non-crystalline InGaZnO4, Zn atom (neighbours O at 1.89 and 1.99 Å; H at 1.57 Å; nearest metal Zn at 2.94 Å; 1.57 Å from the defect) at an O vacancy holding one H (charge +1; as H on metal; the missing O was bonded to 1 Ga and 2 Zn; nearest metals Zn at 1.8 Å, Zn at 2.6 Å, Ga at 3.5 Å, Zn at 3.6 Å and Zn at 3.6 Å) by HSE06 on r²SCAN geometries (remark: such values missed their lab check; a learned potential made the glass; includes a lasting rearrangement of the glass) -> QCC C_Q for Zn-67 54.5 MHz, electric-field-gradient (EFG) asymmetry η 0.56
α-quartz SiO2, N–Mg complex (NO–MgSi), charge 0, spin 1/2, about C1 symmetry, nucleus: Si with 3 O at 1.59 to 1.62 Å and 1 N at 1.79 Å, 1.79 Å from the atom with the most spin by r²SCAN on HSE06 geometries (remark: the isotropic part lacks core polarization) -> A_iso(²⁹Si) 34.7 MHz, anisotropic ²⁹Si hyperfine constant b (A∥ = a + 2b) -1.37 MHz